Calculated properties

reduced-density amorphous InGaZnO4 (ρ = 5.53 g cm⁻³), Zn atom (bonded to 4 O; 3.62 Å from the defect) at interstitial H (charge -1; as a hydroxyl; nearest metals Zn at 2.5 Å, Zn at 2.5 Å, Zn at 2.7 Å, Zn at 3.2 Å and Zn at 3.6 Å) by HSE06 on r²SCAN geometries (remark: such values missed their lab check; a learned potential made the glass; it may ionize in a larger cell; metals trap two of the electrons, and in HSE06 such forms are almost never as stable as charge +1; includes a lasting rearrangement of the glass) → ⁶⁷Zn NQCC (C_Q) -14.7 MHz